DFT results

Q: What does a collision-limit estimate on PBE0-D3(BJ) with Lindemann falloff give for the gas-phase reaction Al(N(CH3)2)2(Me-amd) → Al(CH3NCH2)(N(CH3)2)(Me-amd) + H (Me-amd: N,N'-dimethylacetamidinate) (remark: not checked against measurements)?
A: The log10 of an upper bound on the rate constant in s⁻¹ at 300 °C, in 100 Pa of N2 is -14.9.

Task: estimate the RPBE result for W substituting for Ir at the Σ3 (112)[1-10] symmetric tilt grain boundary in CsCl-type IrAl (one solute atom per 0.88 nm²) (remark: not checked against measurements).
Answer: free-surface minus interface segregation energy per solute atom (Rice-Wang, negative = embrittling), with the most stable site on either fracture surface 0.43 eV

Q: What does r2SCAN give for CoSi2 (space group Fm-3m) (fluorite-type structure, in tension along [100], other stresses relaxed) (remark: run without spin, though a magnetic state lies lower at the highest stress; past the first instability in r2SCAN)?
A: The σ_true at 15% tensile strain is 15.5 GPa, the σ_true at 17.5% tensile strain is 17.4 GPa, the σ_true at 20% tensile strain is 19.7 GPa, the σ_true at 22.5% tensile strain is 22.6 GPa, the σ_true at 25% tensile strain is 25.4 GPa and the σ_true at 27.5% tensile strain is 28.1 GPa.

Task: estimate the transition-state theory on r2SCAN+rVV10 result for the reaction Ru(EtCp)2 → Ru(EtCp)* + EtCp* (Ru(EtCp)2 = bis(ethylcyclopentadienyl)ruthenium) at a full inhibitor layer of iodoethane (bound by EtI → C2H5* + I*; 2.7 per nm²) on clean (111) facet of Cu (1.48 nm² cell, gas at 10 Pa) (remark: not checked against measurements; a surface atom is drawn up, over an unknown barrier; from a constrained structure, not a true saddle; the final products' energy is unknown; with estimated vibrations).
Answer: log₁₀ of the net reaction rate per surface site (s⁻¹) at 150 °C, side reactions ignored -32.2, log₁₀ of the net reaction rate per surface site (s⁻¹) at 250 °C, side reactions ignored -26.2 and log₁₀ of the net reaction rate per surface site (s⁻¹) at 350 °C, side reactions ignored -22.0

Task: estimate the rev-vdW-DF2 on r2SCAN+rVV10 geometries result for one Cu atom on a free-standing trigonal-prismatic (1H) MoTe2 monolayer lacking one Te atom in the upper face and the Te atom directly beneath it (remark: the same calculation in r2SCAN+rVV10 missed its lab check).
Answer: E_b at the lowest-energy site, relative to the free atom (positive = bound) 2.71 eV, transition-state energy for penetration relative to the free atom -1.82 eV, energy of the most strongly bound site measured from the adatom state on the pristine sheet -1.41 eV and transition-state energy for passing through the sheet, relative to an adatom on the pristine sheet -0.52 eV

Task: estimate the rev-vdW-DF2 result for the reaction Ni(EtCp)* + H* → Ni* + EtCpH* on Ni(111) (EtCpH: 1-ethylcyclopentadiene) (remark: this method missed its lab check; only an estimate, as no saddle converged).
Answer: activation barrier with respect to the separately adsorbed reactants 1.37 eV

Q: What does transition-state theory on CCSD(T)//PBE0-D3(BJ) give for the gas-phase reaction S(NEt2)2 → SH(NEt2) + EtN=CHMe (remark: not checked against measurements)?
A: The log10(k∞/s⁻¹) at 200 °C is -9.7, the log10(k∞/s⁻¹) at 300 °C is -5.6 and the log10(k∞/s⁻¹) at 400 °C is -2.8.

Task: estimate the r2SCAN result for an O atom (bonded to 2 In and 2 Zn; 2.95 Å from the defect) at an O vacancy (charge 0; the missing O was bonded to 3 In and 1 Zn; nearest metals In at 1.7 Å, In at 2.1 Å, Zn at 2.4 Å, In at 2.7 Å and Zn at 3.1 Å) in amorphous 4:2:3 indium-gallium-zinc oxide (remark: such values missed their lab check; a learned potential made the glass; it may ionize in a larger cell).
Answer: ¹⁷O QCC (C_Q) -3.43 MHz and quadrupolar asymmetry parameter η_Q 0.52

Task: estimate the rev-vdW-DF2//r2SCAN+rVV10 result for initially bare cubic TaN(100) after substitution of 5.2 N per nm², each by 3 F (0.77 nm² cell) (remark: a rebuilt layer, which a real surface needn't reach; r2SCAN+rVV10's magnetism here may be an artefact; the slab may be too thin; the starting surface has a lower form).
Answer: Φ 4.29 eV and ΔWF vs. unmodified surface 0.78 eV

Q: What does ωB97M-V//ωB97X-D3(BJ) give for the gas-phase dissociative ionization e⁻ + W(SiMe3)F5 → WF5⁺ + SiMe3 + 2 e⁻ (remark: not checked against measurements)?
A: The thermochemical onset at 0 K is 11.15 eV.

Q: What does transition-state theory on r2SCAN+rVV10 give for the ligand transfer F* + HBr → Br* + HF, which hands Br to a top Al atom (originally bonded to 3 O and 3 F) on fluorinated α-Al2O3(0001) with 15.3×10¹⁴ F/cm² (1.37 nm² cell) (remark: this method missed its lab check on barriers; a lower path may exist)?
A: The log10 of the rate in s⁻¹ at which a free site reacts over the barrier with the gas at 1 Torr, 150 °C is -37.5, the log10 of the rate in s⁻¹ at which a free site reacts over the barrier with the gas at 1 Torr, 250 °C is -29.8, the log10 of the rate in s⁻¹ at which a free site reacts over the barrier with the gas at 1 Torr, 350 °C is -24.5, the log10 of the unimolecular rate constant in s⁻¹ at 150 °C, adsorbed state to transition state is -30.1 and the log10 of the unimolecular rate constant in s⁻¹ at 250 °C, adsorbed state to transition state is -22.2.

Q: What does ωB97M-V/SMD//B3LYP-D4 give for the second intermediate (INT2) in Si-N bond cleavage by HF2⁻(aq) in silicon nitride represented by the cluster Si(NH2)2F-NH2 (3 further explicit waters, etchant at 1 mol/L, associative path; at this point: adduct)?
A: The Wiberg bond order between the central Si and the leaving N is 0.50, the intrinsic atomic orbital partial charge on the central silicon atom is 1.86 e and the q_IAO(leaving N) is -0.79 e.

Q: What does PBEsol on r2SCAN+rVV10 geometries give for the (10-10) 180° domain wall in wurtzite Al0.741Sc0.130Y0.130N (the zigzag inversion boundary IDB*, one random arrangement of 216 sites) (remark: not checked against measurements)?
A: The domain wall formation energy (DWE) is 146 mJ/m² and the mean barrier for sideways motion of the flat domain wall by one step is 349 mJ/m².

Q: What does LAK give for a W vacancy in a stack of amorphous SiO2 between W(110) electrodes with 1.8 more O per nm² (in the electrode's outer plane at interface 1, at a site bonded to 2 O + 8 W, 8.8×10¹³ per cm²) (remark: one site in one model; only its sign was checked against measurements)?
A: The electron barrier shift (positive for an increase in effective work function) is 0.07 eV.

Q: What does r2SCAN give for a Zn atom (bonded to 4 O; 2.97 Å from the defect) at an O vacancy (charge +2; the missing O was bonded to 1 In and 2 Ga; nearest metals Ga at 2.1 Å, In at 2.2 Å, Ga at 2.4 Å, Zn at 3.0 Å and Ga at 3.0 Å) in a-InGaZnO4 model prepared by cooling at 270 K/ps (remark: not checked against measurements; a learned potential made the glass; includes a lasting rearrangement of the glass; without the cell's charged background, about 0.2 eV higher per unit of positive charge; with the core hole its sign may differ)?
A: The initial-state Zn 1s core-level binding energy shift relative to the Zn average in the defect-free film is 0.14 eV and the initial-state Zn 1s core-level shift (CLS) from the same atom's binding energy in the pristine structure is 0.10 eV.

Q: What does r2SCAN+rVV10 give for one H2O molecule in a-SiO2 with OH:Si = 1:6 (Si36O75H6 cell) (at one cell's bottleneck, in a ring of 7 Si and 7 O atoms, centred 2.25 Å from the nearest atom of the undisturbed glass, closest contact H to O 1.62 Å, at the transition state) (remark: the glass is a bond-switching model; a lower path may be missing)?
A: The highest harmonic frequency of the guest (host atoms fixed) is 3590 cm⁻¹, the harmonic wavenumber ν̃ of the 2nd highest guest mode in a rigid glass matrix is 3550 cm⁻¹, the 3rd highest harmonic frequency of the guest (host atoms fixed) is 1630 cm⁻¹, the 4th highest guest harmonic frequency in the frozen-host approximation is 670 cm⁻¹, the 5th highest guest harmonic frequency in the frozen-host approximation is 610 cm⁻¹ and the 6th highest guest harmonic frequency in the frozen-host approximation is 590 cm⁻¹.

Q: What does r2SCAN+rVV10 give for (Be, Ta) co-doped anatase TiO2 (1 Be_Ti + 2 Ta_Ti in 16 f.u.) (lowest arrangement found, stress-free, space group P1) (remark: not checked against measurements)?
A: The fraction of O character at the top of the valence band is 0.97, the Ti weight at the conduction band minimum (CBM) is 0.92 and the Ta weight at the conduction band minimum (CBM) is 0.05.

Task: estimate the ωB97X-D3(BJ) result for the gas-phase protolysis Pt(MeCp)(CH3)3 + HCl → Pt(CH3)3Cl + MeCpH (MeCpH: 1-methylcyclopentadiene).
Answer: entropy change from separated reactants to the transition state on the singlet potential energy surface at 298 K and 1 bar -147.6 J/(mol K) and ΔZPVE from the separated reactants to the singlet TS 3.0 kJ/mol

Q: What does r2SCAN ΔSCF on r2SCAN+rVV10 geometries give for a surface Ti atom (bonded to 7 Si, and to O and C of the adsorbate; 0.1 Å above the adsorbate-free surface's top heavy atom) beside intact adsorbed CoCp(CO)2 on pristine C54 TiSi2(001) (coverage 0.64 per nm²) (remark: its lab check passed, but had no case like this; the thin slab distorts; the surface is metastable, as it has a lower form; its calibration, in a metal, may not carry over; at best metastable, as a reacted form is lower; a bond of the surface opens)?
A: The binding energy E_b of the titanium 2p3/2 level with respect to the Fermi energy after calibration to one experimental line is 454.04 eV.

Q: What does PBEsol + Boltzmann transport with a constant mean free path give for LaRu3B2 (space group P6/mmm) (r2SCAN structure) (remark: the same calculation in r2SCAN missed its lab check)?
A: The ordinary Hall coefficient R_0 at 295 K in a weak field parallel to a (negative for electron-like carriers) is 1.11 ×10⁻¹⁰ m³/C, the low-field ordinary Hall coeff. (295 K, B ∥ c, n-type negative) is 0.489 ×10⁻¹⁰ m³/C and the ordinary R_H at 295 K (low-field limit, directional average, negative if electron-like) is 0.902 ×10⁻¹⁰ m³/C.

Q: What does RPBE at r2SCAN's lattice give for O incorporated on the C sublattice adjacent to O incorporated on the C sublattice in 4H-SiC (space group P63mc, no. 186) (4H polytype, charge 0, C1 symmetry, local vibrational mode: the 2nd highest of 2, in a phonon gap) (remark: its lab check passed, but had no case like this)?
A: The ω_harm is 658 cm⁻¹.

Q: What does PBE0-D3(BJ)//ωB97X-D3(BJ) give for gaseous SO2Br (name: bromodioxosulfur) (remark: not checked against measurements)?
A: The IE_v is 10.83 eV, the adiabatic ionisation energy to the rearranged cation is 9.97 eV, the vertical electron affinity is 3.22 eV, the EA_adiab is 3.99 eV and the VDE (anion) is 4.32 eV.

Q: What does PW6B95-D3(BJ)//ωB97X-D3(BJ) give for an intermediate of the gas-phase ligand exchange Pt(CH3)3Cp + AlH3 → PtH(CH3)2Cp + AlH2(CH3) (singlet, with both the old and the new bonds) (remark: not checked against measurements; a run didn't converge)?
A: The enthalpy relative to the separated reactants at 298 K is -24.6 kJ/mol.

Q: What does PBEsol give for La-doped wurtzite Al0.75Sc0.25N with La on 8.33% of cation sites ((0001) film at +1% biaxial strain, one quasi-random Al32Sc12La4N48 cell, uniform polarization reversal through the layered hexagonal structure) (remark: not checked against measurements)?
A: The polarisation switching barrier is 237.0 meV per formula unit, the ΔE between final and initial polarization states, E_final − E_initial, with dopants kept on their original sites is 21.5 meV per formula unit and the half the switched polarization along c is 102.9 μC cm⁻².

Q: What does scalar-relativistic PBE0 give for the Li–Lu pair (neutral atoms, isolated) (lowest electronic state found, relative to the separate atoms) (remark: not checked against measurements)?
A: The V(r = 1.5 Å) is 4.778 eV, the V(r = 1.6 Å) is 3.406 eV, the V(r = 1.8 Å) is 1.706 eV, the V(r = 2 Å) is 0.731 eV, the V(r = 2.2 Å) is 0.170 eV and the V(r = 2.4 Å) is -0.107 eV.

Task: estimate the r2SCAN result for O interstitial in amorphous In-Ga-Zn-O (In:Ga:Zn = 5:1:3) (charge -2, as an oxide ion, with O bonded to Ga at 2.02 Å, Zn at 2.03 Å, Zn at 2.13 Å, In at 2.16 Å) (remark: a learned potential made the glass).
Answer: largest harmonic vibrational wavenumber with only the defect atoms free to move 531 cm⁻¹ and Bader charge q_Bader of that O -1.29 e

Q: What does r2SCAN+rVV10 give for wurtzite Zn0.67Mg0.33O with Sn on 2.08% of the cation sites and compensating vacancies on 2.08% of the cation sites (stress-free, one quasi-random Zn30Mg16SnO48 cell, uniform polarization reversal through the layered hexagonal structure)?
A: The V/N_cation at the transition state is 22.75 Å^3, the axial ratio c/a of the saddle-point configuration is 1.359 and the calculated E_g (at the transition state) is 2.13 eV.

Task: estimate the HISS result for a C interstitial in beta-Si3N4 (net spin 1 μB at charge -1 and 0 μB at charge -2, in a metastable form at charge -2) (remark: one vibration describes it poorly; such barriers missed their lab check, and real ones can be far lower).
Answer: classical barrier to electron trapping by the defect in charge state -1, from configuration-coordinate curves 1.01 eV, Marcus barrier height for electron trapping at the defect with charge -1 0.12 eV and Marcus barrier for hole capture in charge state -2 1.43 eV

Task: estimate the rev-vdW-DF2 result for HiPr-amd adsorbed on Co/Si-terminated CoSi(100) (HiPr-amd: N,N'-diisopropylacetamidine) (remark: this method missed its lab check on binding energies).
Answer: harmonic-oscillator adsorption free energy at 10 Pa, 200 °C -0.34 eV, harmonic-oscillator adsorption free energy at 10 Pa, 300 °C -0.01 eV and harmonic-oscillator adsorption free energy at 10 Pa, 400 °C 0.32 eV

Q: What does r2SCAN+rVV10 give for a shorted capacitor of tetragonal (P4mm) KNbO3 (001) between TiC(001) electrodes (16 cation planes thick, ending in NbO2 below and KO above, rock-salt TiC strained to fit the film, abrupt single-domain model, polarized away from the top interface) (remark: not checked against measurements; the electrode is strained by up to 8.1%; sensitive to the k-mesh; carriers spilled into the film in r2SCAN+rVV10, so barriers and fields reflect a pinned band edge, not the interface)?
A: The mid-film electric displacement is 15.6 μC cm⁻².

Q: What does LAK on r2SCAN geometries give for an O atom (neighbours Ga at 1.85 Å (which has 3 O), Ga at 1.86 Å (4 O), Zn at 1.90 Å (4 O); 2.89 Å from the defect) at an O vacancy (charge +1; the missing O was bonded to 2 Ga and 1 Zn; nearest metals Ga at 1.6 Å, Zn at 2.0 Å, Ga at 2.5 Å, Zn at 2.9 Å and Ga at 3.1 Å) in Ga-Zn-O in the amorphous phase (Ga:Zn at. ratio 2:1) (remark: a learned potential made the glass; this form is never the stable one in HSE06)?
A: The s-projected atomic spin population (PAW sphere) is 0.005 electrons and the p-orbital spin population in the atom's PAW sphere is 0.045 electrons.

Task: estimate the rev-vdW-DF2 result for an ordered monolayer of the thiol C12H26S (R-SH → RS* + H*, R = dodecyl, H* on a surface anion) on bare GaN(10-10) surface (3.04 molecules per nm², 1 per cell) (remark: not checked against measurements).
Answer: energy change per molecule on reaction of the gas with the uncoated surface (negative if energy is released) -3.63 eV and area-normalised energy of reaction between the uncoated substrate and the vapour (negative when exothermic) -11.0 eV/nm²